{"formula": "ScIn(AsO4)2", "sg": "I-4m2", "case": "(100) surface, outermost layer 2 O, subsurface ScInAs2O4", "xc": "r2SCAN", "change in distance of the outermost O atoms from the slab midplane on relaxation [Å]": -0.01}
{"formula": "tricopper silicide (Cu3Si)", "sg": "I4/mmm", "case": "(101) surface, outermost layer half a layer of Cu, subsurface Si, Cu and Cu", "xc": "r2SCAN", "change in distance of the outermost Cu atoms from the slab midplane on relaxation [Å]": -0.17}
{"formula": "Zr6FeTe2", "sg": "P-62m", "case": "(11-20) surface, outermost layer Zr, subsurface 2 Zr", "xc": "r2SCAN", "E_vac − E_F [eV]": 3.46}
{"formula": "CaLaPt", "sg": "F-43m", "case": "neutral Pt vacancy, in the platinum-rich limit", "xc": "r2SCAN", "formation energy E_f [eV]": 3.04}
{"formula": "manganese(II) hexafluoroarsenate (Mn(AsF6)2)", "sg": "P-1", "xc": "r²SCAN+U+rVV10", "basal spacing of the crystal [Å]": 7.96, "d_min (interlayer, atom to atom) [Å]": 2.84}
{"formula": "CdAlSbTe", "sg": "R3m", "case": "O on Sb's site", "xc": "HSE06", "E(+1/-1) - E_VBM [eV]": 0.86, "E_CBM - E(+1/-1) [eV]": 0.92}
{"formula": "Ag3(NO3)2(N3)", "sg": "Cmc21", "case": "(110) surface, outermost layer O, subsurface O, N (out of AgNO), AgO (out of AgNO) and AgNO2", "xc": "r2SCAN", "isotropic surface stress f (tensile positive) [N/m]": -0.2}
{"formula": "zinc telluride (ZnTe)", "sg": "P63mc", "case": "Ho atom occupying a Zn lattice site, 2b site at fractional coordinates 1/3, 2/3, 0.38, optimal growth conditions for forming this defect", "xc": "r²SCAN+rVV10 with HSE06 band edges", "defect formation energy ΔH_D,q (q = +1, E_F = E_V) [eV]": 0.52, "defect formation energy ΔH_D,q (q = -1, E_F = E_V) [eV]": 4.40}
{"formula": "Sr2HoRuO6", "sg": "P21/c", "case": "(10-1) surface, outermost layer O, subsurface O and O", "xc": "r2SCAN", "change in distance of the outermost O atoms from the slab midplane on relaxation [Å]": -0.34}
{"formula": "GdxCa1−xTiO3 (x = 0.5)", "sg": "Pnma", "case": "substitutionally disordered alloy", "xc": "r²SCAN+U", "average first-neighbour Gd–O interatomic distance [Å]": 2.46, "average first-neighbour Ca–O interatomic distance [Å]": 2.51}
{"formula": "Cu2GaAlO4", "sg": "P-3m1", "case": "Ga on Cu's site", "xc": "r²SCAN with HSE06 band edges", "remark": "further charges may be stable", "emission bandwidth at 300 K for electron capture by a center of charge +1 [eV]": 0.41}
{"formula": "wurtzite ZnSe", "sg": "P63mc", "case": "Li on Zn's site, in the growth that favours it most", "xc": "r²SCAN with HSE06 band edges", "defect formation energy ΔH_D,q (q = +1, E_F = E_V) [eV]": 1.41, "defect formation energy ΔH_D,q (q = 0, E_F = E_V) [eV]": 1.04, "defect formation energy ΔH_D,q (q = -1, E_F = E_V) [eV]": 1.15}